orthorhombic NiPdTe in Pnma, No. 62
functional: r2SCAN, quasi-harmonic to first order
r2SCAN-calculated average linear thermal expansivity at T = 300 K: 16.4 ppm/K
linear thermal expansivity α averaged from 300 K to 1000 K using the r2SCAN meta-GGA: 17.0 ppm/K
average Grüneisen parameter at 300 K (r2SCAN): 2.54
(∂P/∂T)_V at 300 K (r2SCAN): 6.13 MPa/K

orthorhombic Y2W3Si4 in Pnma, No. 62
functional: DFT-r2SCAN
average volume per atom: 17 Å^3/atom

Ti3MnB4 in Pmmm
functional: DFT-r2SCAN
calculated density: 5.16 g/cm3
energy relative to the most stable decomposition products: 17 meV atom⁻¹
cohesive energy per atom: 6.12 eV atom⁻¹
density of states at the Fermi energy: 0.25 per eV per atom

tetragonal MnAl2 in P4/mmm, No. 123
functional: DFT-r2SCAN
average volume per atom: 16 Å^3/atom

tetragonal KN3
functional: r2SCAN+rVV10
effective hole mass m_h* along the direction of smallest mass: 1.28 mₑ
maximum eigenvalue of the hole effective-mass tensor: 11.36 mₑ
energy separation between the VBM and the opposite-spin valence band edge: 0.00 eV
VB1–VB2 splitting at the VBM: 0.36 eV

monoclinic BaAs2 in Pc, No. 7
functional: r2SCAN+rVV10
bulk modulus B_0: 38 GPa

triclinic CuIn3Se5 in P1, No. 1
functional: r2SCANh
calculated smallest valence-to-conduction band separation at the same k-point: 1.17 eV
calculated E_g (with SOC): 1.13 eV
calculated density: 5.43 g/cm3
energy relative to the most stable decomposition products: 5 meV atom⁻¹
experiment: CuIn3Se5 (phase not stated): band gap = 1.23 eV

SrCu4P3 in P4/mmm
functional: DFT-r2SCAN
bulk modulus B_0: 105 GPa

cubic YB12(111) surface in Fm-3m, No. 225
functional: r2SCAN+rVV10
surface energy σ: 3.3 J/m2

smithsonite (ZnCO3), (10-14)-oriented surface
functional: r2SCAN+rVV10
electron affinity E_ea calculated with a semilocal XC functional: 2.93 eV
ionization potential (semilocal DFT): 7.33 eV

CuIn2Se3Br in Cm
functional: DFT-HSE06
calculated bandgap energy: 1.2 eV

monoclinic Gd4Mg3Co2 in P2/m, No. 10
functional: DFT-r2SCAN
shear modulus G: 23 GPa
modulus of elasticity: 58 GPa